DFT results

HSE06 on r2SCAN geometries gives an excess Ga atom in non-crystalline Si₂N₂O (total charge +1, EF halfway between the band edges, sample mean over cells with the metal at each cell's lowest-energy site) (remark: not checked against measurements; a learned potential made the glass; the guest binds to a flaw of the glass in some cells) an E_sol vs. isolated Ga atom of -1.69 eV. r²SCAN gives chromium incorporated on the copper sublattice in copper dialuminide (CuAl₂) in I4/mcm (chemical potentials bounded by the elemental phases or spontaneous vacancy formation, competing compounds not considered) (remark: not checked against measurements) a defect formation energy of dissolved Cr, Cu-rich chemical potentials, bulk Cr reference of 1.02 eV and a defect formation energy of dissolved Cr, Al-rich chemical potentials, bulk Cr reference of 0.54 eV. optB86b-vdW on r2SCAN geometries predicts that Ag on Hf's site in HfN in Fm-3m (remark: not checked against measurements) has a dissolution energy of Ag with elemental bulk Ag and Hf as reference states of 4.60 eV. r²SCAN predicts that an extra Zn atom in porous organosilicate glass (SiCOH) with two methyl groups to three Si (charge +2, Fermi level at mid-gap, mean over cells' lowest sites) (remark: not checked against measurements; the glass is a bond-switching model) has a solution energy relative to bulk Zn of 3.78 eV and an E_sol vs. isolated Zn atom of 2.31 eV. PBE0-D3(BJ) on r2SCAN+rVV10 geometries gives one Kr atom in Si₃₂C₁₆O₄₈H₃₂ supercell representing OSG (SiCOH) with one CH₂ bridge per three oxygen bridges (energetically preferred site in one glass model, centered 2.96 Å from the nearest atom of the unperturbed network, closest approach Kr–H at 3.00 Å) (remark: not checked against measurements; the glass is a bond-switching model) a binding energy of the dissolved species in the host (free gas as zero, negative if bound) of -0.29 eV. r2SCAN+rVV10 gives one CO2 molecule in borophosphosilicate glass with three B and two P to 14 Si (modelled as Si28B6P4O75) (at one cell's lowest site, centred 2.71 Å from the nearest atom of the undisturbed glass, closest contact C to O 2.77 Å) (remark: not checked against measurements; the glass is a bond-switching model) a binding energy of the dissolved species in the host (free gas as zero, negative if bound) of -0.52 eV and a change in zero-point energy on dissolution of 0.03 eV. r²SCAN predicts that an extra Ir atom in amorphous Zr41Si11N48 (relaxed from the largest voids, mean over sites) (remark: not checked against measurements; a learned potential made the glass) has a solution energy relative to bulk Ir of -0.19 eV. rev-vdW-DF2 on r2SCAN+rVV10 geometries predicts that one CO2 molecule in porous carbon-doped oxide (SiCOH) with a methyl-to-silicon ratio of 2:3 (Si₂₇C₁₈O₄₅H₅₄ supercell) (energetically preferred site in one glass model, centered 2.71 Å from the nearest atom of the unperturbed network, closest approach O–H at 2.76 Å) (remark: not checked against measurements; the glass is a bond-switching model) has a binding energy of the dissolved species in the host (free gas as zero, negative if bound) of -0.36 eV. PBE0-D3(BJ) on r2SCAN+rVV10 geometries predicts that one H2 molecule in borosilicate glass with four B to 15 Si (modelled as Si30B8O72) (at one cell's lowest site, centred 2.95 Å from the nearest atom of the undisturbed glass, closest contact H to O 2.78 Å) (remark: not checked against measurements; the glass is a bond-switching model) has a binding energy of the dissolved species in the host (free gas as zero, negative if bound) of -0.15 eV. PBEsol on r2SCAN geometries gives silver incorporated on the tungsten sublattice in tungsten monocarbide (WC) in P6̄m2 (chemical potentials bounded by the elemental phases or spontaneous vacancy formation, competing compounds not considered) (remark: not checked against measurements) a defect formation energy of dissolved Ag, W-rich chemical potentials, bulk Ag reference of 5.68 eV and a defect formation energy of dissolved Ag, C-rich chemical potentials, bulk Ag reference of 5.18 eV. r²SCAN gives nickel incorporated on the carbon sublattice in ditantalum carbide (Ta₂C) in P3̄m1 (chemical potentials bounded by the elemental phases or spontaneous vacancy formation, competing compounds not considered) (remark: not checked against measurements) a defect formation energy of dissolved Ni, Ta-rich chemical potentials, bulk Ni reference of 3.25 eV and a defect formation energy of dissolved Ni, C-rich chemical potentials, bulk Ni reference of 5.44 eV. rev-vdW-DF2 on r2SCAN+rVV10 geometries gives one H2O molecule in amorphous Si-O-C network in which 9% of the atoms are C and none are H (model stoichiometry Si₄₂C₁₀O₆₄) (energetically preferred site in one glass model, centered 2.29 Å from the nearest atom of the unperturbed network, closest approach O–Si at 1.96 Å) (remark: not checked against measurements; the glass is a bond-switching model; for the intact gas, which may also react with the glass) a binding energy of the dissolved species in the host (free gas as zero, negative if bound) of -0.77 eV. optB86b-vdW on r2SCAN geometries gives zinc incorporated on the ruthenium sublattice in ruthenium monoaluminide (RuAl) in Pm3̄m (remark: not checked against measurements) a dissolution energy of Zn with elemental bulk Zn and Ru as reference states of 0.42 eV. PBE0-D3(BJ) on r2SCAN+rVV10 geometries gives one H2 molecule in MgSiO₃ with an amorphous structure (energetically preferred site in one glass model, centered 2.45 Å from the nearest atom of the unperturbed network, closest approach H–Mg at 2.43 Å) (remark: not checked against measurements; a learned potential made the glass) a binding energy of the dissolved species in the host (free gas as zero, negative if bound) of -0.17 eV. RPBE on r2SCAN geometries predicts that an excess Ti atom in non-crystalline Ti₄₂C₁₇N₄₁ (inserted into the largest voids, then relaxed, average over sites) (remark: not checked against measurements; a learned potential made the glass) has a solution energy relative to bulk Ti of -1.69 eV. r2SCAN+rVV10 gives one Xe atom in amorphous SiCN:H with a hydrogen content of 39 at.% (simulation cell Si₃₆N₂₂C₂₈H₅₄) (energetically preferred site in one glass model, centered 2.69 Å from the nearest atom of the unperturbed network, closest approach Xe–H at 2.78 Å) (remark: not checked against measurements; the glass is a bond-switching model) a binding energy of the dissolved species in the host (free gas as zero, negative if bound) of -0.23 eV and a change in zero-point energy on dissolution of 0.01 eV.